DFT-PBEsol predicts that monoclinic violet tungsten oxide has a net magnetic moment μ of 0.00 Bohr magnetons per atom.